SevenNet-l3i5 (machine-learned potential) run on VZrC2 (P4/mmm) finished: lowest optical phonon at the zone centre (negative if imaginary) = -152.1 cm⁻¹
DFT-PBE run on MgCdSTe (R3m) finished: lowest optical phonon at the zone centre (negative if imaginary) = 52.54 cm⁻¹
Buckingham (force field) run on TiO2(B), under an applied pressure of 4 GPa finished: lowest optical phonon at the zone centre (negative if imaginary) = 152.6 cm⁻¹
DFT-PBEsol run on In3P2As (I-4m2) finished: lowest optical phonon at the zone centre (negative if imaginary) = 50.46 cm⁻¹
PET-MAD-S 1.6 (machine-learned potential) run on TaWMo4P6 (Pmm2) finished: lowest optical phonon at the zone centre (negative if imaginary) = 117.1 cm⁻¹
SevenNet-l3i5 (machine-learned potential) run on Pd3PtGe2Sn2 (Pm) finished: lowest optical phonon at the zone centre (negative if imaginary) = 58.65 cm⁻¹
Stillinger-Weber (force field) run on Zn4Hg2Se3Te3 (P3m1), strained +4.5% in shear between [11-20] and [0001] finished: lowest optical phonon at the zone centre (negative if imaginary) = 25.17 cm⁻¹
PW91 run on GeSe, atomically thin sheet, under an in-plane biaxial strain of +2% finished: lowest optical phonon at the zone centre (negative if imaginary) = 74.59 cm⁻¹